First-principles data

HfZr<sub>3</sub>TiN<sub>5</sub> (space group R3m), lead on the hafnium site (Pb<sub>Hf</sub>), 1 in 4 by DFT (LDA) -> electronic density of states near the Fermi level (within about 0.4 eV) 0.315 states/eV per atom
CoNi<sub>2</sub>S<sub>4</sub> (space group I4<sub>1</sub>/amd), neutral carbon interstitial defect (C<sub>i</sub>), 28-atom cell by DFT-PBE -> electronic density of states near the Fermi level (within about 0.4 eV) 0.566 states/eV per atom
KIn<sub>4</sub> (space group I4/mmm), hafnium on the potassium site (Hf<sub>K</sub>), 1 in 5 by DFT-PBE -> electronic density of states near the Fermi level (within about 0.4 eV) 0.458 states/eV per atom
α-SnO (space group P4/nmm), neutral O vacancy, 32-atom cell by rev-vdW-DF2 -> electronic density of states near the Fermi level (within about 0.4 eV) 0.067 states/eV per atom
NbSSe, phosphorus on the selenium site (P<sub>Se</sub>) in a sheet, 25% P by GFN1-xTB (tight binding) (remark: doubtful: this method may have relaxed the cell to another structure than the given one) -> electronic density of states near the Fermi level (within about 0.4 eV) 0.768 states/eV per atom
YTiSi (space group P4/nmm) by WC -> electronic density of states near the Fermi level (within about 0.4 eV) 1.077 states/eV per atom
MgAg<sub>2</sub>Al (space group Fm-3m), palladium on the silver site (Pd<sub>Ag</sub>), 1 in 16 by DFT (LDA) -> electronic density of states near the Fermi level (within about 0.4 eV) 0.239 states/eV per atom
Ti<sub>3</sub>Nb<sub>3</sub>Al<sub>2</sub>C<sub>4</sub> (space group P-3m1) by optB88-vdW -> electronic density of states near the Fermi level (within about 0.4 eV) 0.315 states/eV per atom
Ti<sub>2</sub>Mo<sub>2</sub>CN (space group I-4m2), neutral titanium monovacancy (V<sub>Ti</sub>), 30-atom cell by DFT-r2SCAN -> electronic density of states near the Fermi level (within about 0.4 eV) 0.584 states/eV per atom
W<sub>3</sub>VS<sub>8</sub> (space group Pmm2), neutral vanadium on the tungsten site (site 2 of 3), 24-atom cell by PBE+D3(BJ) (remark: doubtful) -> electronic density of states near the Fermi level (within about 0.4 eV) 0.354 states/eV per atom
Bi<sub>2</sub>FeRuO<sub>6</sub> (space group R3) by DFT-PBEsol -> electronic density of states near the Fermi level (within about 0.4 eV) 0.705 states/eV per atom, electron spin polarization in an energy window around E<sub>F</sub> -1.16 %, highest spin moment of any atom 3.631 μ_B
Ta2PdS6 (space group C2/m), neutral Pd-on-Ta antisite, 27-atom cell by PBE+D3(BJ) -> electronic density of states near the Fermi level (within about 0.4 eV) 0.203 states/eV per atom
Ba<sub>4</sub>Pt<sub>2</sub>LiAuAs<sub>4</sub> (space group Imm2) by vdW-DF2 (remark: doubtful) -> electronic density of states near the Fermi level (within about 0.4 eV) 0.355 states/eV per atom
rutile VO<sub>2</sub> (space group P4<sub>2</sub>/mnm) by DFT-PBEsol -> electronic density of states near the Fermi level (within about 0.4 eV) 0.537 states/eV per atom, electron spin polarization in an energy window around E<sub>F</sub> 71.43 %, highest spin moment of any atom 1.016 μ_B
Si2CGe (space group Cm), neutral Si-on-C antisite (site 3 of 3), 36-atom cell by GFN1-xTB (tight binding) -> electronic density of states near the Fermi level (within about 0.4 eV) 0.097 states/eV per atom
Ag<sub>2</sub>CuSn (space group Pmn2<sub>1</sub>), indium on the tin site (In<sub>Sn</sub>), 1 in 8 by DFT-r2SCAN -> electronic density of states near the Fermi level (within about 0.4 eV) 0.257 states/eV per atom
NiAl<sub>5</sub> (space group C2/m), germanium on the aluminum site (Ge<sub>Al</sub>) (site 1 of 3), under +4.5% of biaxial strain in the (001) plane ({111} on the underlying cubic axes), 5% Ge by DFT-PBEsol -> electronic density of states near the Fermi level (within about 0.4 eV) 0.412 states/eV per atom
In<sub>2</sub>GaAs<sub>2</sub>Sb (space group P3m1), neutral indium monovacancy (V<sub>In</sub>) (next to 4 As), 24-atom cell by DFT-PBEsol -> electronic density of states near the Fermi level (within about 0.4 eV) 0.358 states/eV per atom
InAlAsSb (space group R3m), neutral indium on the arsenic site (In<sub>As</sub>), 28-atom cell by revTPSS -> electronic density of states near the Fermi level (within about 0.4 eV) 0.427 states/eV per atom
ZrN (space group P6<sub>3</sub>/mmc) by rSCAN -> electronic density of states near the Fermi level (within about 0.4 eV) 0.255 states/eV per atom
Nb<sub>2</sub>C (space group P-3m1), under -1% of biaxial strain in the (0001) plane by DFT-PBEsol -> electronic density of states near the Fermi level (within about 0.4 eV) 0.487 states/eV per atom
HfNbS<sub>4</sub> (space group P2/m) by PBE+D3(BJ) -> electronic density of states near the Fermi level (within about 0.4 eV) 0.384 states/eV per atom
CuTi<sub>2</sub>S<sub>4</sub> (space group I4<sub>1</sub>/amd) by DFT-r2SCAN (remark: doubtful) -> electronic density of states near the Fermi level (within about 0.4 eV) 0.443 states/eV per atom
ThCr<sub>2</sub>Si<sub>2</sub> (space group I4/mmm), zirconium on the thorium site (Zr<sub>Th</sub>), 1 in 5 by optB88-vdW -> electronic density of states near the Fermi level (within about 0.4 eV) 0.827 states/eV per atom, total spin magnetic moment of the cell 0.000 μ_B, highest spin moment of any atom 2.086 μ_B